First-principles data

- NbRu2Li in Fm-3m: LDA density of electronic states g(E) within roughly 0.4 eV on either side of the Fermi level 0.796 states/eV per atom
- Mn3Ru2CoAs3(010) slab in Amm2, 5.5 Å film: r2SCAN net magnetic moment μ 1.6 Bohr magnetons per atom
- MnPt3Ni8 in P2/m, neutral platinum vacancy (V_Pt) (next to 12 Ni), 24-atom cell: PBEsol density of electronic states g(E) within roughly 0.4 eV on either side of the Fermi level 1.473 states/eV per atom, spin polarization near EF -35.68 %, total spin moment ms of the cell 17.78 Bohr magnetons, max. atomic spin moment ms 3.181 Bohr magnetons
- Sc4PdNi2Cu in R-3m: LDA density of electronic states g(E) within roughly 0.4 eV on either side of the Fermi level 0.737 states/eV per atom
- Y2RhCoC in P4/mmm, neutral cobalt vacancy (V_Co), 30-atom cell: r2SCAN average outward displacement of the defect's nearest neighbors 0.047 Å, max. displacement of host atoms 0.047 Å
- Hf2CrRh(110) slab in P4/mmm, 6.8 Å film: HSE06 density of electronic states g(E) within roughly 0.2 eV on either side of the Fermi level 0.529 states/eV per atom, spin polarization near EF -35.89 %, max. atomic spin moment ms 3.755 Bohr magnetons
- MgZr2Sn(100) slab in I4/mmm, 8.6 Å film: r2SCAN workfunction 3.8 eV
- PuPt2 in Fd-3m, Zn substituting for Pt, 1 in 16: PBEsol a-axis length 7.594 Å, average bond length at the dopant site (6 nearest neighbors) 2.604 Å, ΔV_atom/V_atom -0.277 %
- PtAu5Cu6 in Immm, neutral Cu vacancy (next to 7 Au, 4 Cu and 1 Pt), 36-atom cell: HISS density of electronic states g(E) within roughly 0.4 eV on either side of the Fermi level 0.182 states/eV per atom
- wurtzite cadmium selenide, titanium at the cadmium position (Ti_Cd), 12.5% Ti: LDA (remark: doubtful: the moment doesn't fit the electron count, so bands are partly filled on this k-mesh) total spin moment ms of the cell 1.825 Bohr magnetons, max. atomic spin moment ms 1.708 Bohr magnetons
- La6GaSn2 in P-62m: r2SCAN a-axis length 8.293 Å, unit-cell parameter c 4.888 Å, ρ 6.505 g/cm³, average nearest-neighbor distance 3.252 Å, minimum interatomic distance 3.042 Å
- Nb3Mo2CrN6 in C2/m: HSE06 (remark: not the ground state; doubtful) theoretical Eg 0.0 eV
- BaMgO2(001) slab in Pnma, 12.0 Å film: HISS+SOC theoretical Eg (direct) 4.936 eV
- PbSnTe2 in Amm2, sheet, 2 layers: rev-vdW-DF2 conduction-band effective mass 0.10 m₀
- Ta3W3S6SbTe5 in P31m, close pair: rVV10 (remark: doubtful: the cells may differ in a second way, such as a distortion that only some of them made, so their differences needn't come from the stated change) pair interaction energy (negative = attractive) -0.363 eV
- GaAl5P2As4 in P3m1, neutral aluminum vacancy (V_Al) (site 2 of 5), 48-atom cell, from the pure elements: LDA (remark: doubtful: it includes the strain energy of another functional's geometry) formation energy E_f 4.1 eV